Q: What does HSE06 + spin-orbit coupling give for the In0.1875Al0.5Ga0.3125N–InGaN (In fraction 0.125) heterointerface, (0001) orientation, at the in-plane lattice constant of ZnO (remark: this method failed a lab check: barrier for holes)?
A: The ΔEv (In0.1875Al0.5Ga0.3125N relative to In0.125Ga0.875N) is -0.284 eV.

Task: estimate the DFT-r2SCAN result for a-SiO2/(P,Mg)Ox/a-HfO2 (P:Mg = 75:25 in the interlayer) (remark: a learned potential made the glass).
Answer: shift in threshold voltage -0.428 V, added thickness 3.29 Å and formation energy per cation from the crystalline oxide -0.770 eV